Simulation summary

Crystal; Functional; Remark; ΔE_diss(0 K) [eV]
the gas-phase dissociation Te(iPr)Cl⁺ → Te(iPr)⁺ + Cl; ωB97M-V//ωB97X-D3(BJ); not checked against measurements; 2.70